Task: estimate the optB88-vdW//rev-vdW-DF2 result for the reaction (CH3)3CNH2* → (CH3)3CNH* + H* on Mo(110) precovered with 3.6 N(CH3)2 per nm² (1.12 nm² cell) (remark: the same calculation in rev-vdW-DF2 missed its lab check on clean surfaces' barriers; the layer rearranges into a higher form than its reference, and a lower one may exist).
Answer: activation energy from the adsorbed reactant 0.90 eV, transition-state energy referenced to the vapour-phase reactant 0.56 eV and ΔΔE_TS (covered − clean, each vs. gas phase) 1.21 eV

Q: What does HSE give for an O vacancy near the interface of ZrO2 on SiO2 on Si(001) (4.7 Å into the amorphous ZrO2 from interface 3, the second interface of SiO2 with ZrO2, at a site bonded to 3 Zr) (remark: one site in one model; one charge is only metastable; the glass itself may hold the carrier; not converged with the cell's size; this method missed its lab check; includes rebonding)?
A: The vertical CTL (-1 → 0) referenced to the Si VBM is 0.33 eV, the ionic relaxation energy in charge state 0 after a vertical transition from charge state -1 is 0.95 eV and the 1D configuration coordinate offset ΔQ, charge states 0/-1 is 4.5 amu^½ Å.

Q: What does HSE06 ΔSCF give for a Hf atom (bonded to 5 O at 1.96 to 2.40 Å; 1.8 Å from the defect's centre; 1.3 Å into the monoclinic HfO2 from the interface) at an O vacancy (charge -2; 2.5 Å into the monoclinic HfO2 from the interface) in a stack of m-HfO2(001) on a-SiO2 (remark: atoms' shifts narrowly missed their lab check; one small model of the interface; the frozen core made Hf's shifts 21% too large in test molecules)?
A: The Hf 4f core-level shift (CLS) referenced to the mean binding energy within the m-HfO2 in the absence of the defect is -2.74 eV.

Q: What does PBEsol ΔSCF on r²SCAN+rVV10 geometries give for a surface Al atom (bonded to 5 O, and to N of the adsorbate; 1.6 Å below the adsorbate-free surface's top heavy atom) beside intact adsorbed aniline on hydroxylated α-Al2O3(1-102) (4.1 terminal OH/nm², 4.1 bridging OH/nm²) (coverage 0.82 per nm²) (remark: its calibration, in a metal, may not carry over)?
A: The Al 2p3/2 core-level binding energy (CLBE, from the surface's pre-adsorption vacuum level, aligned to one measured peak) is 78.71 eV.

Task: estimate the r²SCAN with HSE06 band edges result for an Ag-for-Y substitution (Ag_Y) in rhombohedral YOF.
Answer: zero-phonon line for electron capture in charge state -1 3.91 eV, Franck–Condon relaxation energy on electron trapping by the -1 charge state 1.19 eV, mean energy of the phonons coupled to electron capture by a center of charge -1 57 meV, Huang–Rhys factor S (lower bound, electron capture, q = -1) 20.9, classical CC-diagram barrier to nonradiative electron trapping by a defect of charge -1 1.56 eV and photoluminescence linewidth at room temperature for recombination of a conduction-band electron with the defect in charge state -1 0.68 eV

Q: What does r²SCAN+rVV10 give for a freestanding ZrO2 membrane with (001) faces and 6 cation layers, derived from the polar oIII polymorph (Pca2_1) (polar axis c, 1×2 cell, with 2 × (OH⁻ added on the positive face and H⁺ added on the negative face), doped with 2 Sc for Zr and 1 O vacancy per 53 Å² cell, dopants in the outermost cation layer at the polarization's positive face) (remark: this method missed its lab check; includes a lasting rearrangement of the host; the doped film is only metastable with the dopants in the middle; includes a lasting rearrangement of the host with the dopants in the middle; includes a rearrangement of a face with the dopants in the middle)?
A: The scandium segregation energy relative to the mid-slab position, negative values favorable is -0.173 eV per Sc.

Q: What does TASK on r²SCAN geometries give for ZnO (P63mc) at a doping level of 2.6×10²¹ cm⁻³ (6.25% substitution of Zn by V) (periodic array of neutral dopants, at the undoped r2SCAN lattice, no spin-orbit coupling) (remark: not checked against measurements; dopant states pin the Fermi level, so the carrier count is an estimate)?
A: The lowest maj.-spin V d-level centroid in the CB, E − E_VBM is 3.72 eV, the onset of the lowest majority-spin V d-derived states in the conduction band above the VBM is 3.27 eV, the top of the lowest majority-spin V d level in the conduction band above the valence band edge is 3.95 eV, the occupancy of the lowest majority-spin V d resonance in the conduction band is 13 % and the V character of the lowest majority spin V d-derived conduction-band level is 74 %.

Task: estimate the ωB97M-V/SMD//B3LYP-D4 result for the aqueous oxidation of the Ga-As bond of Ga(OH)2(H2O)-AsH2 (a cluster model of GaAs) by HO2⁻ (3 further explicit waters, etchant at 1 mol/L, multistep oxidation) (remark: this method missed its lab check; includes the metal's uptake of water; the metal may hold too few waters).
Answer: G(TS2) − G(separated reactants) for H transfer at 25 °C -232.5 kJ mol⁻¹, second-intermediate Gibbs free energy relative to the reactant asymptote, with the bond whole and no new group other than water on the metal after the oxidant has split, 25 °C -288.6 kJ mol⁻¹, Gibbs energy ΔG of transition state 3 (gallium–oxygen bond formation) at 25 °C with respect to the reactants at infinite separation -263.6 kJ mol⁻¹ and Gibbs energy of the third intermediate relative to the separated reactants (with the bond whole and a new group other than water on the metal after the oxidant has split, 25 °C) -269.0 kJ/mol

Q: What does ωB97M-V//ωB97X-D3(BJ) give for the gas-phase dissociation SbMe2(NHtBu)⁺ → SbMe(NHtBu) + CH3⁺ (remark: not checked against measurements)?
A: The D(0 K) is 4.76 eV.

Q: What does RPBE//r²SCAN+rVV10 give for the reaction MgCp2 → Mg(C5H5)* + C5H5* (dissociative adsorption) on monoclinic HfO2(-111), bare (1.31 nm² cell) (remark: not checked against measurements)?
A: The E_ads before reaction (negative = bound) is 0.34 eV, the product energy relative to the isolated reactants is 0.07 eV and the reaction energy referenced to the separated reactants, for the most favourable site found is -0.09 eV.

Task: estimate the HSE06 on r²SCAN geometries result for GaSb (F-43m) with O on 6.25% of the Sb sites (1.1×10²¹ cm⁻³) (periodic array of neutral dopants, at the undoped r2SCAN+rVV10 lattice, site symmetry 3m, no spin-orbit coupling) (remark: not checked against measurements).
Answer: theoretical Eg (undoped host) 0.838 eV

Q: What does HSE give for Cl on O's site in Cu2O (Pn-3m) (net spin 1 μB at charge 0 and 0 μB at charge -1, in a metastable form at charge 0) (remark: it has rearranged away from the named sites; one charge is never the lowest (negative U))?
A: The mass-weighted lattice relaxation ΔQ between the 0 and -1 charge states is 9.21 amu^½ Å and the largest shift in atomic position between the relaxed 0 and -1 charge states is 0.66 angstrom.